1. rock-salt LiCl (Fm-3m): DFT-PBE calculated band gap 6.26 eV [expt.: band gap = 9.4 eV (rock salt, mostly low-temperature values)]
2. Na4AuNiO5 (Cmcm, #63): PBE+U lattice constant a 9.633 Å, lattice constant b 5.827 Å, lattice constant c 10.56 Å
3. Ta6CN5 (P2/m), at 1.5 GPa: DFT-PBEsol calculated band gap 0.00 eV
4. Ge2ScSbTe5 (R3m): MACE-MPA-0 (machine-learned potential) (remark: doubtful: it includes the strain energy of another functional's geometry) formation energy -0.40 eV/atom